Q: What does rVV10 give for NaLiHSiB3O8 [P21/c, monoclinic]?
A: The ΔE_f is -2.4 eV atom⁻¹.

Q: What does revTPSS give for red lead (Pb3O4)?
A: The ΔE_f is -1.0 eV atom⁻¹.
Experiment gives it a formation enthalpy of -171.7 kcal/mol, or -1.064 eV/atom (red lead, 298 K).